DFT results

crystal; symmetry; theory; formation enthalpy [eV atom⁻¹]
Bi2Ti4O11; C2/m; r2SCAN; -2.75